| crystal | system | theory | remark | result |
|---|---|---|---|---|
| amorphous InGaZnO4 of low density (5.24 g/cm³) | Ga atom (neighbours O at 1.81, 1.84 and 1.92 Å; nearest metal In at 2.99 Å; 1.82 Å from the defect) with the most spin in its sphere at an O vacancy (charge +1; the missing O was bonded to 2 Ga and 1 Zn; nearest metals Ga at 1.8 Å, Ga at 1.8 Å, Zn at 2.2 Å, Ga at 3.2 Å and In at 3.4 Å) | LAK on r2SCAN geometries | a learned potential made the glass; this form is never the stable one in HSE06 | net s spin on the atom (in its PAW sphere) 0.064 electrons; net p spin on the atom (in its PAW sphere) 0.074 electrons; net d spin on the atom (in its PAW sphere) 0.014 electrons |
| adsorbate-free anatase TiO2(101) | ordered monolayer of the amine C6H7N (R-NH2 → RNH2*, R = phenyl), coverage 5.17 molecules nm⁻², 2 per surface cell | rev-vdW-DF2 | this kind of calculation missed its lab check; such tilts were far too large | mean tilt of the tails from the surface normal 26 degrees |